Formula	Symmetry	System	Functional	Remark	Result
CdCoF5	Immm	+1.2% shear deformation between [010] and [001]	vdW-DF-cx	-	near-Fermi-level density of states (DOS, window half-width ≈ 0.2 eV) 0.753 states/eV per atom; spin polarisation of the electronic states near the Fermi level -74.32 %; largest local magnetic moment (spin contribution) 2.771 Bohr magnetons
VSnTaS6	Cm	-	rev-vdW-DF2	-	near-Fermi-level density of states (DOS, window half-width ≈ 0.2 eV) 0.405 states/eV per atom; spin polarisation of the electronic states near the Fermi level 27.93 %; largest local magnetic moment (spin contribution) 0.901 Bohr magnetons
Nb2CoCu	I4/mmm	+1.5% uniaxial strain parallel to [110]	GGA-PBEsol	-	near-Fermi-level density of states (DOS, window half-width ≈ 0.2 eV) 0.928 states/eV per atom; strain-induced change in total energy 2.400 meV per atom; applied uniaxial stress (σ > 0 for tension) 3.511 GPa
Ta3ZnN	Cmcm	-	HSE06	-	near-Fermi-level density of states (DOS, window half-width ≈ 0.2 eV) 0.272 states/eV per atom
TiRuNi3Co3	Amm2	-	GGA-PBEsol	-	near-Fermi-level density of states (DOS, window half-width ≈ 0.2 eV) 1.329 states/eV per atom; spin polarisation of the electronic states near the Fermi level -48.20 %; largest local magnetic moment (spin contribution) 1.505 Bohr magnetons
Fe2Au6Ag	C2/m	-	LDA	-	near-Fermi-level density of states (DOS, window half-width ≈ 0.2 eV) 1.018 states/eV per atom; spin polarisation of the electronic states near the Fermi level -71.51 %; largest local magnetic moment (spin contribution) 2.918 Bohr magnetons
FeRh2Ag	P4/mmm	-	GGA-PBEsol	not the ground state	near-Fermi-level density of states (DOS, window half-width ≈ 0.2 eV) 1.127 states/eV per atom; average electron speed at the Fermi level 3.463 10⁵ m/s; spin polarisation of the electronic states near the Fermi level 1.87 %; largest local magnetic moment (spin contribution) 1.849 Bohr magnetons; magnetocrystalline anisotropy energy (MAE, easy axis positive) -0.043 meV per atom; magnetocrystalline anisotropy energy per unit volume (positive values favor an easy axis) -0.512 MJ/m³
Ru7Al2	P-3m1	-	GGA-PBEsol	-	near-Fermi-level density of states (DOS, window half-width ≈ 0.2 eV) 0.942 states/eV per atom; spin polarisation of the electronic states near the Fermi level -14.99 %; largest local magnetic moment (spin contribution) 1.016 Bohr magnetons
ZrNbI6	P-31m	fixed ZrVI6 cell	LDA	doubtful: a missing or small moment may come from starting with too little spin, or none	near-Fermi-level density of states (DOS, window half-width ≈ 0.2 eV) 1.315 states/eV per atom
MoIr2Co	Cmcm	biaxially strained by +0.75% in the (001) plane	GGA-PBEsol	-	near-Fermi-level density of states (DOS, window half-width ≈ 0.2 eV) 0.875 states/eV per atom; strain-induced change in total energy 2.929 meV per atom; mean biaxial stress (tension positive) 4.745 GPa
Ba2CoLiN	P4/mmm	-	r²SCAN+rVV10	-	near-Fermi-level density of states (DOS, window half-width ≈ 0.2 eV) 0.515 states/eV per atom
Mg2Sc6O	Fm-3m	-4.5% biaxial strain in the (110) plane	GGA-PBEsol	-	near-Fermi-level density of states (DOS, window half-width ≈ 0.2 eV) 1.102 states/eV per atom; strain-induced change in total energy 41.03 meV per atom; mean biaxial stress (tension positive) -7.433 GPa
TiNb3CN3	P3m1	+0.8% biaxial strain in the (0001) plane	HSE06	-	near-Fermi-level density of states (DOS, window half-width ≈ 0.2 eV) 0.338 states/eV per atom
La4TaAs2Te	P2/m	-	HSE06	doubtful: the run may have ended in a false, metastable or unconverged electronic or spin state	near-Fermi-level density of states (DOS, window half-width ≈ 0.2 eV) 0.704 states/eV per atom; Voigt–Reuss–Hill shear modulus 24.54 GPa; Hill Young's modulus EH 64.49 GPa
Ge3S2Se2Te2	P3m1	-	TASK	-	near-Fermi-level density of states (DOS, window half-width ≈ 0.2 eV) 0.473 states/eV per atom
ordered NaNbSe0.5S2.5	Cm	fixed Ag2Nb2SeS5 cell	WC	-	near-Fermi-level density of states (DOS, window half-width ≈ 0.2 eV) 0.208 states/eV per atom
Cs2CrBr6	Fm-3m	+1% uniaxial strain parallel to [110]	optB88-vdW	-	near-Fermi-level density of states (DOS, window half-width ≈ 0.2 eV) 1.229 states/eV per atom; spin polarisation of the electronic states near the Fermi level 60.74 %; largest local magnetic moment (spin contribution) 2.506 Bohr magnetons; strain-induced change in total energy 0.236 meV per atom; applied uniaxial stress (σ > 0 for tension) 0.228 GPa
ordered In0.5Ga0.5B2	Immm	-	r²SCAN	-	near-Fermi-level density of states (DOS, window half-width ≈ 0.2 eV) 0.205 states/eV per atom
Fe2Pd2Ni5	C2/m	(010)-plane biaxial strain: +3%, cell clamped out of plane	GGA-PBEsol	-	near-Fermi-level density of states (DOS, window half-width ≈ 0.2 eV) 0.866 states/eV per atom; spin polarisation of the electronic states near the Fermi level -63.67 %; largest local magnetic moment (spin contribution) 2.979 Bohr magnetons; strain-induced change in total energy 27.07 meV per atom; mean biaxial stress (tension positive) 11.44 GPa
HfTi3C3Si	R3m	-	LDA	-	near-Fermi-level density of states (DOS, window half-width ≈ 0.2 eV) 0.290 states/eV per atom
NiCoSn8	C222	-	GGA-PBEsol	-	near-Fermi-level density of states (DOS, window half-width ≈ 0.2 eV) 0.447 states/eV per atom
MoOBr2	C2/m	biaxially strained by +1.2% in the (100) plane	SG4	-	near-Fermi-level density of states (DOS, window half-width ≈ 0.2 eV) 0.406 states/eV per atom
Mn8Ga	I4/mmm	-	GGA-PBEsol	-	near-Fermi-level density of states (DOS, window half-width ≈ 0.2 eV) 1.206 states/eV per atom
BiVF6	Fm-3m	-	r²SCAN	doubtful: the average over energy may be far from the value at the Fermi level itself, and can even change the other way	near-Fermi-level density of states (DOS, window half-width ≈ 0.2 eV) 1.012 states/eV per atom
B1 NbC	-	biaxially strained by -0.8% in the (110) plane	LDA	-	near-Fermi-level density of states (DOS, window half-width ≈ 0.2 eV) 0.365 states/eV per atom; average electron speed at the Fermi level 8.047 10⁵ m/s
HfPdNi2Si4	Pm	-2.4% uniaxial strain parallel to [001]	GGA-PBEsol	-	near-Fermi-level density of states (DOS, window half-width ≈ 0.2 eV) 0.400 states/eV per atom; strain-induced change in total energy 1.623 meV per atom; applied uniaxial stress (σ > 0 for tension) -1.837 GPa
Fe4PtNi	P6/mmm	biaxially strained by -1% in the (0001) plane	GGA-PBEsol	-	near-Fermi-level density of states (DOS, window half-width ≈ 0.2 eV) 1.264 states/eV per atom; spin polarisation of the electronic states near the Fermi level 32.61 %; largest local magnetic moment (spin contribution) 1.738 Bohr magnetons; orbital magnetic moment of the most magnetic element 0.040 Bohr magnetons; strain-induced change in total energy 3.694 meV per atom; mean biaxial stress (tension positive) -5.042 GPa
LaBi	P4/mmm	fixed LaSb cell	PBEsol+D3	-	near-Fermi-level density of states (DOS, window half-width ≈ 0.2 eV) 0.466 states/eV per atom
Ti5Mo4	P-3m1	-	GGA-PBEsol	-	near-Fermi-level density of states (DOS, window half-width ≈ 0.2 eV) 1.221 states/eV per atom
ZrGe2	P6222	-	OFR2	-	near-Fermi-level density of states (DOS, window half-width ≈ 0.2 eV) 0.397 states/eV per atom
BaNiPdP4	I-4m2	[100] axis strained by -1.5%, remaining dimensions unchanged	GGA-PBEsol	-	near-Fermi-level density of states (DOS, window half-width ≈ 0.2 eV) 0.350 states/eV per atom; strain-induced change in total energy 1.709 meV per atom; applied uniaxial stress (σ > 0 for tension) -1.974 GPa
ZrTa3C4	Pm-3m	-	TM	-	near-Fermi-level density of states (DOS, window half-width ≈ 0.2 eV) 0.284 states/eV per atom